Hf4Nb2O13 (Ima2, #46), without spin polarization
functional: r2SCAN
ΔHf: -3.45 eV per atom